First-principles data

r2SCAN+rVV10 predicts that Pd2CuSn (Fm-3m) has an average volume per atom of 15.3 Å³/atom.

GW (G₀W₀@HSE06) gives CaZrN2 (No. 166) a calculated smallest direct gap of 2.233 eV.

GGA-PBEsol predicts that Y6ScInN8 (No. 10) (uniaxial strain ∥ [100]: -1.6%) has a mh* (harmonic average over directions) of 0.454 m_e, a strain energy of 3.211 meV per atom and a uniaxial stress (tension positive) of -4.639 GPa.

WC predicts that Y3PdIn5 (No. 189) has a density of states N(E) averaged over approximately EF ± 0.2 eV of 0.310 states/eV per atom.

GGA-PBEsol gives fcc rhodium a density of states N(E) averaged over approximately EF ± 0.2 eV of 1.290 states/eV per atom and an average band velocity magnitude at EF of 6.187 10⁵ m/s.

PET-OMat-S+D3(BJ) (machine-learned potential) predicts that In7GaP5As3 (No. 156) has a modulus of rigidity (Hill average) of 29.26 GPa, a modulus of elasticity (Hill average) of 75.74 GPa, an elastic stiffness c11 of 102.4 GPa, an elastic stiffness c12 of 46.26 GPa, an elastic stiffness c13 of 32.90 GPa and an elastic stiffness c33 of 124.2 GPa.

r2SCAN+rVV10 predicts that Ta3Fe (No. 223) has a density of states N(E) averaged over approximately EF ± 0.2 eV of 0.681 states/eV per atom.

optB88-vdW predicts that V5W3Pd4 (No. 107) (ordering with I4mm symmetry, 67% of pairs unlike) (remark: doubtful: it includes the strain energy of another functional's geometry) has a ΔHf of -0.08 eV atom⁻¹.

AM05 gives Pb3ZrTiSnO9 (Cm) (-0.5% biaxial strain in the (010) plane) a calculated electronic band gap of 2.56 eV.

r²SCAN gives NdNiBi (No. 216) a magnetic moment of 1.04 μB/atom.

GGA-PBEsol predicts that Pb2CdTe3 (No. 139) has a ΔHf of -0.31 eV atom⁻¹.

LDA (VWN) predicts that tantalum disulfide (No. 160) (under an applied pressure of 6 GPa) has a calculated electronic band gap of 0.00 eV.

r2SCAN+D3(BJ) gives AsSb (No. 186) a ΔHf of 0.22 eV atom⁻¹.

LDA gives WAl8 (No. 139) an average volume per atom of 15.4 Å³/atom.

vdW-DF-C09 predicts that C6Cl4O2 (No. 14) (under an applied pressure of 1.5 GPa) has a mh* (harmonic average over directions) of 1.547 m_e.

TPSS predicts that WTeO6 (Cmmm) (remark: doubtful) has a mh* (harmonic average over directions) of 1.671 m_e.

GGA-PBEsol gives Pt3Se2 (No. 155) an elastic stiffness c33 of 224.9 GPa, an elastic stiffness c44 of 14.47 GPa, a νH of 0.404, a polycrystalline longitudinal elastic wave velocity vl of 3.636 km/s, a vt (polycrystal) of 1.459 km/s and a θD^el of 186.1 K.

r2SCAN+rVV10 predicts that Ti2Co2Cu2PbAl (No. 115) has a density of states N(E) averaged over approximately EF ± 0.2 eV of 0.575 states/eV per atom.

LDA+U gives U2N3I3 (Pm) (remark: doubtful) a calculated electronic band gap of 0.00 eV.

GGA-PBEsol predicts that UCo2Si2 (P4/nmm) has an elastic stiffness c12 of 122.8 GPa, an elastic stiffness c13 of 172.8 GPa, an elastic stiffness c33 of 276.5 GPa, an elastic stiffness c44 of 61.50 GPa, a νH of 0.358 and a polycrystalline longitudinal elastic wave velocity vl of 5.351 km/s.

r²SCAN predicts that Hf3Au5 (No. 123) has a density of states N(E) averaged over approximately EF ± 0.2 eV of 0.481 states/eV per atom.

LDA predicts that HfSnPt2Te8 (No. 12) (remark: doubtful: it includes the strain energy of another functional's geometry) has a ΔHf of -0.36 eV atom⁻¹.

MS0 predicts that phenacite-type germanium nitride (+1.2% [1-100]/[11-20] shear strain) has a calculated smallest direct gap of 2.634 eV.

rev-vdW-DF2 predicts that Ca3Cu2O4Cl2 (No. 139) (-2% isotropic strain within the (100) plane) has a density of states N(E) averaged over approximately EF ± 0.4 eV of 0.144 states/eV per atom.

MACE-MPA-0 (machine-learned potential) gives RuCo5 (P-62m) a modulus of rigidity (Hill average) of 99.73 GPa, a modulus of elasticity (Hill average) of 257.6 GPa, an elastic stiffness c11 of 349.4 GPa, an elastic stiffness c12 of 149.2 GPa, an elastic stiffness c13 of 115.9 GPa and an elastic stiffness c33 of 392.3 GPa.

rev-vdW-DF2 predicts that hafnium triselenide (No. 11) (-3% isotropic strain within the (001) plane) has an average volume per atom of 22.3 Å³/atom.

GGA-PBEsol gives Rb2MgH4 (No. 139) an elastic stiffness c33 of 35.94 GPa, an elastic stiffness c44 of 10.82 GPa, a νH of 0.207, a polycrystalline longitudinal elastic wave velocity vl of 3.852 km/s, a vt (polycrystal) of 2.343 km/s and a θD^el of 300.2 K.

AM05 gives Fe3Sn (P63/mmc) (spins parallel) a calculated electronic band gap of 0.00 eV.

SevenNet-0 (machine-learned potential) predicts that NbZr2C2 (No. 71) has a modulus of rigidity (Hill average) of 65.44 GPa, a modulus of elasticity (Hill average) of 176.4 GPa, a νH of 0.348, a polycrystalline longitudinal elastic wave velocity vl of 6.483 km/s, a vt (polycrystal) of 3.133 km/s and a θD^el of 425.9 K.

vdW-DF3-opt2 predicts that KPb2F5 (I4/mmm) has a bulk modulus of 30 GPa.

HSE predicts that Sc2Ti6N (Fm-3m) has a density of states N(E) averaged over approximately EF ± 0.2 eV of 0.880 states/eV per atom.

GGA-PBEsol gives CoRh2Se4 (C2/m) (+3.6% shear strain between [001] and [010]) a calculated electronic band gap of 0.00 eV.